Simulation summary

Task: estimate the r2SCAN result for intermetallic CoIr5 [Amm2].
Answer: bulk modulus K 341 GPa

Task: estimate the r2SCAN result for Bi2CuScS5 [Cmc21].
Answer: bulk modulus K 26 GPa

Task: estimate the r2SCAN result for Rb4H4Te2O10·10H2O [P-1].
Answer: bulk modulus K 29 GPa

Task: estimate the r2SCAN+rVV10 result for C6H12N2O4Pd [P-1].
Answer: bulk modulus K 18 GPa

Task: estimate the r2SCAN result for intermetallic NiAuGa4 [P4/mmm].
Answer: bulk modulus K 108 GPa

Task: estimate the r2SCAN result for intermetallic Ti6RhZn5 [Immm].
Answer: bulk modulus K 126 GPa

Q: What does r2SCAN give for Sc4CSe3 [Cmmm]?
A: The bulk modulus K is 99 GPa.

Q: What does r2SCAN give for intermetallic Sr3GaAlSn2 [Imm2]?
A: The bulk modulus K is 40 GPa.